Calculated properties

## Ni6InAs [P4/mmm]
DFT (r2SCAN) results
plasma frequency: 2.38 eV
Fermi velocity v_F (rms): 2.12 ×10⁵ m/s
ρ·λ: 22.1 ×10⁻¹⁶ Ω m²
current spin polarization: 3 %

## tetragonal AlPtCu2 [I-4m2]
DFT (r2SCAN) results
plasma frequency: 7.10 eV
Fermi velocity v_F (rms): 8.95 ×10⁵ m/s
ρ·λ: 9.19 ×10⁻¹⁶ Ω m²
minimum plasma frequency: 6.27 eV
max. plasma freq.: 8.52 eV
ρλ product along the best axis: 6.82 ×10⁻¹⁶ Ω m²